{"formula": "a bilayer of WSSe (S-W-Se from the bottom) on WSSe (Se-W-S from the bottom) in AbA BcB stacking", "case": "under a vertical pressure of 4 GPa, sites lettered from the bottom, anions in capitals", "xc": "rev-vdW-DF2 with spin-orbit coupling", "remark": "not checked against measurements", "VB1–VB2 splitting at K [meV]": 140, "V_top − V_bottom (mean electrostatic potential at each layer's atoms) [mV]": -125.4}
{"formula": "a bilayer of MoSSe (S-Mo-Se from the bottom) on MoSSe (Se-Mo-S from the bottom) in AbA BcB stacking", "case": "at -2% biaxial strain, sites lettered from the bottom, anions in capitals", "xc": "HSE06 on r2SCAN+rVV10 geometries", "remark": "not checked against measurements", "VB1–VB2 splitting at K [meV]": 57, "V_top − V_bottom (mean electrostatic potential at each layer's atoms) [mV]": -54.1}